Computed values

cubic intermetallic TiIrCoAl in F-43m | DFT (r2SCAN) | density of states within about 0.2 eV of the Fermi energy: 0.270 states/eV per atom | Fermi-surface average of vF: 4.580 10⁵ m/s | degree of spin polarisation around EF: 99.90 % | largest single-site spin moment (m_max): 1.286 μ_B
V3MoRu2 in P4/mmm | DFT (LDA) | density of states within about 0.2 eV of the Fermi energy: 0.941 states/eV per atom
Nb2CN in P63/mmc | rSCAN | density of states within about 0.2 eV of the Fermi energy: 0.357 states/eV per atom
fluorite-type FeSi2, (111) in-plane biaxial strain of +0.5% | r2SCAN+rVV10 | density of states within about 0.2 eV of the Fermi energy: 0.842 states/eV per atom | Fermi-surface average of vF: 4.241 10⁵ m/s | strain energy: 0.435 meV/atom | average in-plane stress (tensile positive): 1.130 GPa
monoclinic zirconium tantalum niobium silicide ZrTa2NbSi2 in Cm | HSEsol | density of states within about 0.2 eV of the Fermi energy: 0.476 states/eV per atom
rhombohedral tin indium nitride Sn2InN in R3m | DFT (LDA) | density of states within about 0.2 eV of the Fermi energy: 0.388 states/eV per atom | Fermi-surface average of vF: 7.915 10⁵ m/s
tetragonal intermetallic Fe8In in I4/mmm | r2SCAN+rVV10 | density of states within about 0.2 eV of the Fermi energy: 0.702 states/eV per atom | degree of spin polarisation around EF: -52.40 % | largest single-site spin moment (m_max): 2.850 μ_B
cubic intermetallic CrIr3 in Pm-3m, (110) in-plane biaxial strain of +1.5% | DFT (r2SCAN) | density of states within about 0.2 eV of the Fermi energy: 0.687 states/eV per atom | Fermi-surface average of vF: 5.795 10⁵ m/s | degree of spin polarisation around EF: 40.42 % | largest single-site spin moment (m_max): 2.495 μ_B | strain energy: 13.35 meV/atom | average in-plane stress (tensile positive): 9.992 GPa
tetragonal intermetallic Ir2CuAl in P4mm | DFT (LDA) | density of states within about 0.2 eV of the Fermi energy: 0.729 states/eV per atom | Fermi-surface average of vF: 3.686 10⁵ m/s
tetragonal intermetallic RuAl7 in P4/mmm | DFT (r2SCAN) | density of states within about 0.2 eV of the Fermi energy: 0.380 states/eV per atom
tetragonal CGe4Sn in I-4m2, under 3 GPa pressure | r2SCAN+rVV10 | density of states within about 0.2 eV of the Fermi energy: 0.166 states/eV per atom
W2V2Si3Ge in Pm, on the lattice of W2Ti2Si3Ge | hybrid DFT (HSE06) | density of states within about 0.2 eV of the Fermi energy: 0.514 states/eV per atom